| Compound | Functional | Al–C distance in the transition state, breaking bond [angstrom] | abs(ν_imag) at the TS, rigid slab [cm^-1] | Q_ads^TS (Bader, net) [e] | ZPE difference between transition state and initial state [eV] |
|---|---|---|---|---|---|
| splitting of Al(C2H5)Cl2* into AlCl2* + C2H5* on the mixed aluminum/ruthenium-terminated RuAl(110) surface | rev-vdW-DF2 | 2.32 | 110 | 0.10 | -0.01 |